Computed values

Crystal; Symmetry; Case; Theory; Result
GaAl2P3; P3m1; -; PBE; "lowest zone-centre optic mode frequency (negative when imaginary) 81.80 cm-1; mean clamped-ion dielectric constant 8.918; long-wavelength index of refraction (isotropic average) 2.986"
2H-WSe2; -; (0001) biaxial strain, ε = -1%; PET-OMat-S+D3(BJ) (machine-learned potential); lowest zone-centre optic mode frequency (negative when imaginary) 21.86 cm-1
CsCl-type CoSi; Pm-3m; (111) biaxial strain, ε = +2.4%; PET-OMat-S (machine-learned potential); lowest zone-centre optic mode frequency (negative when imaginary) 210.5 cm-1
Sc2InAl2N5 (scandium indium aluminum nitride); R-3m; -1% uniaxial strain parallel to [0001]; PBEsol; lowest zone-centre optic mode frequency (negative when imaginary) 114.9 cm-1
NiSi (nickel silicide); Pmmn; (100) biaxial strain, ε = -1.2%; PET-MAD-S 1.6 (machine-learned potential); lowest zone-centre optic mode frequency (negative when imaginary) 185.3 cm-1
4H-SiC; P63mc; +1.5% biaxial strain in the (0001) plane; MEAM (force field); lowest zone-centre optic mode frequency (negative when imaginary) 124.3 cm-1
VWN2; Pmm2; -; PBEsol; lowest zone-centre optic mode frequency (negative when imaginary) 218.0 cm-1
As1 In6 P5; C222; (001) biaxial strain, ε = -2.4%; r2SCAN; lowest zone-centre optic mode frequency (negative when imaginary) 58.31 cm-1
Ta2NbN3 (tantalum niobium nitride); Pmm2; -; PET-OMat-S (machine-learned potential); lowest zone-centre optic mode frequency (negative when imaginary) 105.2 cm-1
Ga2PAs; P-4m2; on the lattice of In2PAs; PBEsol; lowest zone-centre optic mode frequency (negative when imaginary) 89.80 cm-1
Al1 B1 P1 Sb1; P3m1; -; PBEsol; lowest zone-centre optic mode frequency (negative when imaginary) 54.85 cm-1
Ge4 S1 Se1 Te2; Pm; -; optB88-vdW; lowest zone-centre optic mode frequency (negative when imaginary) 32.62 cm-1
Nb2Ge (niobium germanide); P-3m1; -; PBEsol; lowest zone-centre optic mode frequency (negative when imaginary) 151.9 cm-1
fluorite MgF2; Fm-3m; -3% uniaxial strain parallel to [110]; vdW-DF-cx; lowest zone-centre optic mode frequency (negative when imaginary) 256.3 cm-1
Al1 P2 Sb1; R3m; -; PET-MAD-S 1.6 (machine-learned potential); lowest zone-centre optic mode frequency (negative when imaginary) 65.27 cm-1
Ca2HfZrO6 (calcium hafnium zirconium oxide); P4/mmm; -; MACE-MPA-0 (machine-learned potential); lowest zone-centre optic mode frequency (negative when imaginary) -158.5 cm-1
B1 In1 P1 Sb1; R3m; at 1.5 gigapascals; PBE+D3(BJ); lowest zone-centre optic mode frequency (negative when imaginary) 62.09 cm-1
wurtzite InAs; P6_3mc; -; PBE; lowest zone-centre optic mode frequency (negative when imaginary) 37.89 cm-1
TiOSe; F-43m; -; MACE-MPA-0 (machine-learned potential); lowest zone-centre optic mode frequency (negative when imaginary) -96.14 cm-1
Ge1 Hf2 Nb1 O8; C2/m; -; SevenNet-0 (machine-learned potential); lowest zone-centre optic mode frequency (negative when imaginary) -160.2 cm-1
1T-SnSe2; P-3m1; +1% uniaxial strain along [1-100]; LDA; lowest zone-centre optic mode frequency (negative when imaginary) 129.8 cm-1
PbSnHgS3; I4mm; -; PET-OMAD-S (machine-learned potential); lowest zone-centre optic mode frequency (negative when imaginary) -41.22 cm-1
ScNbO4 (scandium niobium oxide); P-4m2; -; PBEsol; "lowest zone-centre optic mode frequency (negative when imaginary) -139.8 cm-1; mean clamped-ion dielectric constant 6.863"
L10 PdZn; P4/mmm; -; MACE-MPA-0 (machine-learned potential); lowest zone-centre optic mode frequency (negative when imaginary) 147.9 cm-1
Cl1 Sc1 Te1; -; nanosheet; PBEsol; lowest zone-centre optic mode frequency (negative when imaginary) 127.1 cm-1
KLaHf2O6 (potassium lanthanum hafnium oxide); P4/mmm; -; PBE; lowest zone-centre optic mode frequency (negative when imaginary) -73.85 cm-1
Ba2ZrSnO6 (barium zirconium tin oxide); P4/mmm; (001) biaxial strain, ε = +1%; rigid-ion Morse (force field); lowest zone-centre optic mode frequency (negative when imaginary) 94.13 cm-1
Bi1 Sb1 Te3; -; nanosheet, +3.2% in-plane biaxial strain; PBEsol; lowest zone-centre optic mode frequency (negative when imaginary) 42.05 cm-1
ordered SnS1.25Se0.75; Cm; -; PET-OMat-S (machine-learned potential); lowest zone-centre optic mode frequency (negative when imaginary) 57.52 cm-1
hexagonal Na3Sb; P6_3/mmc; (0001) biaxial strain, ε = -0.75%; r2SCAN; lowest zone-centre optic mode frequency (negative when imaginary) 47.86 cm-1
HfTe2 (hafnium telluride); -; nanosheet, +3% in-plane biaxial strain; PBE; lowest zone-centre optic mode frequency (negative when imaginary) 76.76 cm-1
Hg2ZnN2 (mercury zinc nitride); I4/mmm; -; PET-MAD-S 1.6 (machine-learned potential); lowest zone-centre optic mode frequency (negative when imaginary) 38.42 cm-1